Simulation summary

Crystal & Symmetry & Functional & Result \\
\hline
Pb4SSe2Te & Pm & HSE06@PBE & calculated E_g 1.45 eV \\
CrMoCN & R3m & GGA-PBE & a-axis lattice constant 3.033 Å; c-axis length 14.57 Å; ρ_calc 7.465 g/cm³; average nearest-neighbor distance 2.048 Å \\